DFT-PBE run on AgSbS2 (silver antimony disulfide) in No. 148, in the AgAsS2 lattice finished: theoretical band gap = 0.0 eV [experiment: unstrained AgSbS2 (phase not stated): band gap = 1.72 eV]
DFT-PBEsol run on PbBa2GeF12 in No. 12, [010] axis strained uniaxially by -3% finished: volume = 15 Å³ per atom
DFT-PBEsol run on CuIr in No. 123 finished: energy of formation = 0.3 eV per atom
DFT-PBE run on Fe5MnSe6 in No. 164 finished: net moment = 0.2 μB per atom
revTPSS run on Mg4SnGeSi2N8 in P1 finished: volume = 12 Å³ per atom
DFT-PBEsol run on alpha-Ti3Au finished: density = 8.713 g/cm³, mean distance to the nearest neighbour = 2.842 Å, lattice constant a = 4.019 Å, mean distance from the Ti site to its 12 nearest neighbours = 2.842 Å [experiment: a = 4.096 Å (L1_2)]
DFT-PBEsol run on YAlO3 (yttrium monoaluminate) in No. 167, [0001] axis strained uniaxially by +0.5% (remark: without LO-TO splitting) finished: top optical phonon = 760 cm⁻¹
SevenNet-l3i5 (machine-learned potential) run on MnTiCa2O6 in No. 225 (remark: not the ground state) finished: bulk modulus = 170 GPa
DFT-PBEsol run on CuPt-ordered GaInP2 in No. 160, +1.5% [0001] uniaxial strain, lateral dimensions fixed finished: lowest optical phonon at the zone centre (negative if imaginary) = 65.33 cm⁻¹
DFT-PBEsol run on Ba2CsAsCl2 in No. 187 (remark: doubtful) finished: hole mass (harmonic mean over directions) = 1.301 m_e
PET-OMAD-S (machine-learned potential) run on ZrS2 (zirconium disulphide) in No. 205 finished: energy relative to the P42/nmc structure = 56.99 meV/atom
PET-OMAD-S (machine-learned potential) run on Al4GaIn2N7 in No. 44 finished: lowest optical phonon at the zone centre (negative if imaginary) = 78.50 cm⁻¹
GW (G₀W₀@PBEsol) run on AlGa2PAs2 in No. 44, +1% (001) biaxial strain finished: theoretical band gap = 1.8 eV
DFT (LDA) run on GaAlB2N4 in Cm finished: theoretical smallest direct gap = 4.025 eV
DFT-PBE run on Sn2Co3Ni3 in No. 25 finished: energy of formation = 0.0 eV per atom
DFT-PBE run on Mo2W3 in No. 12 finished: shortest distance from Mo to its first shell of neighbours = 2.749 Å, longest distance from Mo to its first shell of neighbours = 2.752 Å
PBE+D3 run on SnZnO2 in No. 99 finished: hole mass (harmonic mean over directions) = 1.177 m_e
PBE+rVV10L run on Ta2Ru3Ni3 in Pmmm finished: energy of formation = -0.3 eV per atom
PET-OMAD-S (machine-learned potential) run on WTa4C5 in No. 87, [001] axis strained uniaxially by +1.5% finished: energy relative to the unstrained cell = 4.134 meV/atom, uniaxial stress, positive in tension = 8.125 GPa
DFT-PBE run on Cu16Fe7Lu6 in No. 225 finished: volume = 15 Å³ per atom
GW (G₀W₀@PBE) run on GaInSe2 in No. 187, +1.6% (0001) biaxial strain finished: theoretical smallest direct gap = 0.986 eV
DFT-PBEsol run on Ag3Zn in No. 194 finished: volume = 16 Å³ per atom
DFT-PBEsol run on LuRbAsI in No. 160, under 4 GPa finished: lattice constant a = 4.119 Å, lattice constant c = 24.10 Å, density = 6.503 g/cm³, mean distance to the nearest neighbour = 2.932 Å, shortest distance from Lu to its first shell of neighbours = 2.673 Å, longest distance from Lu to its first shell of neighbours = 2.673 Å
DFT-PBEsol run on NbTaC in No. 156, +1.5% (0001) biaxial strain finished: lattice constant a = 3.149 Å, lattice constant c = 4.895 Å, density = 11.29 g/cm³, mean distance to the nearest neighbour = 2.192 Å, shortest distance from Ta to its first shell of neighbours = 2.189 Å, longest distance from Ta to its first shell of neighbours = 2.189 Å